Compound  System  Method  Remark  Reactive adsorption energy from the gas (negative if exothermic) [eV]
Hf(NEtMe)4 adsorbed on bare TiN(111), ending in Ti  coverage 0.68 per nm², reacted: split into HfC12H29N4 (on Ti) and 3 × H (on Ti), 4 C-H bonds opened and 1 Hf-H bond formed  vdW-DF2  the same calculation in r2SCAN+rVV10 missed its lab check; other products may be lower  -6.35
OH on the GaN(0001) surface with three Cl atoms per four top-layer Ga  coverage 0.95 per nm², reacted: its O on 2 Ga, Cl came loose from the slab, and in the surface 3 Ga-Cl bonds opened  ωB97M-V//r²SCAN+rVV10  not checked against measurements; the slab has an unscreened polarization field; other products may be lower  -1.31
hydroxylated β-Ga2O3(010) (5.8 terminal + 5.8 bridging OH per nm²) with adsorbed HCOOH  coverage 0.73 per nm², reacted: split into CHO2 (on Ga) and H (on O), 1 O-H bond opened  RPBE-D3//r²SCAN+rVV10  not checked against measurements; other products may be lower  -1.07
atomic N on AlN(0001) with a 3:1 mix of OH and H2O on the top-layer Al atoms  coverage 1.00 per nm², reacted: NH (with H from the surface, on O)  ωB97M-V//r²SCAN+rVV10  not checked against measurements; the slab has an unscreened polarization field; the surface is metastable, as it has a lower form; other products may be lower  -1.71
hydroxylated bixbyite In2O3(111) (3.4 bridging OH per nm²) with adsorbed XeF2  coverage 0.56 per nm², reacted: split into Xe (unbound) and 2 × F (on In), 2 Xe-F bonds opened  ωB97M-V//r²SCAN+rVV10  not checked against measurements; other products may be lower  -1.32